DFT results

* Bi2MnTi4 in I4/mcm, tetragonal: DFT (r2SCAN) titanium site moment 0.63 Bohr magnetons, manganese site moment -2.33 Bohr magnetons, bismuth site moment -0.06 Bohr magnetons
* Cl4InPbRb in I4mm, tetragonal: r²SCAN+rVV10 conduction-band effective mass 1.10 m₀
* Pu2O2(CN2) in P-3m1: DFT (r2SCAN) minimum C–N interatomic distance 1.23 Å, minimum Pu–O interatomic distance 2.33 Å
* Na4PmTb3Te8 in R-3m, rhombohedral: hybrid DFT (HSE06) (remark: 4f levels left out) computed band gap with SOC 1.43 eV
* Pb2VO(SeO3)3 in P21/c: r²SCAN+U shifted to the HSE06 gap n (λ = 589 nm, E at 10° to c) 2.03, refractive index nb at 589 nm 2.07, refractive index at 589 nm for light polarized almost perpendicular to the bc plane 2.11
* La2PuS5 in Pnma, orthorhombic: DFT (r2SCAN) minimum Pu–S interatomic distance 2.70 Å, minimum La–S interatomic distance 2.97 Å
* BaGa4Ir in Pmma, orthorhombic: DFT (r2SCAN) average Bader volume per Ba atom 27.0 Å3, average Bader volume per Ir atom 23.6 Å3, average Bader volume per Ga atom 19.2 Å3
* AlLu2Ni2 in Immm, orthorhombic: DFT (r2SCAN) unscreened Drude ħω_p 4.35 eV, minimum Drude plasma frequency over polarization directions 2.84 eV, position of the lowest plasmon resonance 15.01 eV, plasmonic quality factor −ε1/ε2 at 633 nm 0.19, solar absorptivity of the opaque material 38 %, daylight transmission at 10 nm thickness 27 %